Simulation summary

At the DFT (r2SCAN) level, a P(Al) center in Al3YN4 [No. 8] (alloy with ordered site occupancy, 2a crystallographic site with 4 adjacent nitrogen atoms, 1.96 Å away on average) shows a number of singly occupied orbitals in the +2 charge state of 0.0, a number of singly occupied orbitals in the 0 charge state of 0.0, a number of singly occupied orbitals in the -2 charge state of 0.0, a number of singly occupied orbitals in the -3 charge state of 1 and a local magnetic moment on the P atom in charge state -3, within its PAW sphere of 0.28 μ_B.
According to DFT (r2SCAN), a Ga atom (bonded to 4 O; 2.38 Å from the defect) at an O vacancy (charge +2; the missing O was bonded to 2 In, 1 Ga and 1 Zn; nearest metals In at 1.9 Å, Zn at 2.0 Å, Ga at 2.4 Å, In at 2.6 Å and Zn at 3.2 Å) in amorphous indium gallium zinc oxide with an atomic ratio of In:Ga:Zn = 1:1:4 (remark: not checked against measurements; a learned potential made the glass; without the cell's charged background, about 0.2 eV higher per unit of positive charge; with the core hole its sign may differ) has an initial-state Ga 1s core-level shift (CLS) from the mean Ga binding energy in the defect-free film of 0.04 eV and an initial-state Ga 1s core-level binding energy shift relative to the same atom in the defect-free structure of -0.23 eV.
According to HSE06 on r²SCAN geometries, the (111) coherent twin boundary in GaP [No. 216] (rotational twin, under 2% in-plane biaxial compression) (remark: not checked against measurements) has a fault energy per unit area of 10.0 mJ/m².
At the r²SCAN+rVV10 level, MoO2Cl2 adsorbed on a full inhibitor layer of ethanol (bound by EtOH + OH* → C2H5O* + H2O; 4.7 per nm²), less one molecule per cell, on amorphous Ta2O5 with 4.7 OH/nm² (1.27 nm² surface unit cell) (remark: one patch of a glass that a learned potential made; the slab has a lower form) shows a d(Mo_mol···O_inh), shortest of 2.19 Å, a minimum interatomic distance between O of the adsorbed molecule and Ta of the substrate surface of 2.25 Å, a minimum interatomic distance between Mo of the adsorbed molecule and O of the substrate surface of 2.15 Å, a h(Mo) of the precursor above the uppermost heavy atom of the unperturbed layer of -1.4 Å and a net QTAIM (Bader) charge of the adsorbed species of -0.22 e.
At the HSE06-D3//r²SCAN+rVV10 level, amorphous HfO2 bearing 6.7 OH per nm², with adsorbed MoCl5 (non-dissociative adsorption, θ = 0.84 nm⁻²) (remark: not checked against measurements; one small patch, and a learned potential made the glass; a bond of the surface opens) shows an energy of adsorption, negative when adsorption is favorable of -3.06 eV.
According to binary-encounter-Bethe (BEB) theory on Hartree-Fock orbitals with an ωB97M-V threshold, gaseous ZrHCl3 (name: trichlorohydridozirconium) (remark: not checked against measurements; Hartree-Fock's electronic state may differ from DFT's) has a peak electron-impact total ionization cross section (TICS) of 13.0 Å² and an electron energy E_max at peak ionization cross section of 72 eV.
At the r²SCAN on HSE06 geometries level, the (N(O) + H(i)) complex in α-Al2O3 (charge state +1, total spin 1/2, approximate point group C1) shows a total spin population on the Al atoms of 0.02 electrons, a total spin population on the H atoms of 0.03 electrons, a total spin population on the N atoms of 0.61 electrons and a total spin population on the O atoms of 0.34 electrons.
At the unimolecular rate theory on r²SCAN-D4//PBE0-D3(BJ) level, gaseous CH3CH2CHCH2 (10 Pa in 100 Pa N2) (remark: the same calculation in ωB97M-V missed its lab check on main-group rates; faster routes may be missing) shows a log10 of the upper limit to the total single-step unimolecular decomposition rate in s⁻¹ at 100 °C of -19.6, a log10 of the upper limit to the total single-step unimolecular decomposition rate in s⁻¹ at 200 °C of -11.6, a log10 of the upper limit to the total single-step unimolecular decomposition rate in s⁻¹ at 300 °C of -6.4, a log10 of the upper limit to the total single-step unimolecular decomposition rate in s⁻¹ at 400 °C of -2.8 and a lower bound on decomposition temperature T_dec, defined by a total one-step unimolecular rate of 0.01 s⁻¹ of 430 °C.
According to ωB97M(2)//PBE0-D3(BJ), the gas-phase reaction SiF3(OMe) → SiHF3 + HCHO (remark: not checked against measurements) has a heat of reaction at 298 K (ΔH, negative if exothermic) of 195.2 kJ/mol.
According to transition-state theory with Eckart tunneling on ωB97M-V//ωB97X-D3(BJ), the addition MoOCl3(g) + SiH4(g) → MoH(SiH3O)Cl3(g) (remark: not checked against measurements; may be far slower at low pressure) has a decadic logarithm of the reaction rate constant in cm³ per molecule per second at 100 °C in the high-pressure limit of -24.2, a decadic logarithm of the reaction rate constant in cm³ per molecule per second at 200 °C in the high-pressure limit of -22.0, a decadic logarithm of the reaction rate constant in cm³ per molecule per second at 300 °C in the high-pressure limit of -20.5 and a decadic logarithm of the reaction rate constant in cm³ per molecule per second at 400 °C in the high-pressure limit of -19.5.
According to RPBE//rev-vdW-DF2, the dissociation of adsorbed Ir(C2H5)F5 into adsorbed Ir(C2H4)F5 and H on Ir(111) (remark: further bonds break past the saddle) has an ETS − EIS, with the adsorbed reactant as initial state of 1.28 eV.
At the r²SCAN-D4//ωB97X-D3(BJ) level, electron-impact dissociative attachment of YBr2(NH2) gas forming YBr(NH2) and Br⁻ (remark: not checked against measurements) shows a thermodynamic threshold (T = 0 K) of 1.48 eV.
According to scalar-relativistic r²SCAN, a free pair of neutral germanium and osmium atoms (for the lowest-energy unrestricted determinant found) (remark: spin-contaminated, so the true ground state's may differ) has a number of unpaired electrons (nα − nβ) at r = 1.3 Å of 0.00.
According to HSE06 on r²SCAN geometries, an O atom (neighbours Zn at 1.88 Å (which has 5 O), Ga at 1.89 Å (4 O), Zn at 1.92 Å (4 O); 2.42 Å from the defect) at interstitial H (charge -1; as H on metal; nearest metals Ga at 1.6 Å, Zn at 1.9 Å, Ga at 2.5 Å, Zn at 3.2 Å and Zn at 3.5 Å) in amorphous indium gallium zinc oxide with an atomic ratio of In:Ga:Zn = 1:3:6 (remark: such values missed their lab check; a learned potential made the glass; usually not the lowest form at this charge) has a ¹⁷O C_Q of 3.84 MHz and an EFG tensor asymmetry of 0.09.
According to HSE06 on r²SCAN geometries, an O atom (bonded to 2 Ga and 1 Zn; 3.11 Å from the defect) at interstitial H (charge -1; as H on metal; nearest metals Zn at 1.7 Å, In at 1.8 Å, In at 2.8 Å, Ga at 3.3 Å and Zn at 3.5 Å) in amorphous phase of InGaZnO4 (3 K/ps quench) (remark: such values missed their lab check; a learned potential made the glass; usually not the lowest form at this charge) has a ¹⁷O C_Q of 5.02 MHz.
At the r²SCAN on r²SCAN+rVV10 geometries level, the reaction Si-O + NH3 → Si-NH2 + H-O of one molecule with one Si-O bond in non-crystalline silicon oxycarbide containing 9 atom % C but no H (simulation cell Si42C10O64) (attack on Si bonded to 4 O, cleaving one typical 1.61 Å bond to O that bridges 2 Si at 129°) (remark: the same calculation in r2SCAN+rVV10 missed its lab check on reaction energies; the glass is a bond-switching model; the attacked bond doesn't fully break) shows a ΔrE relative to the infinitely separated molecule and glass, negative if exoergic of 1.04 eV.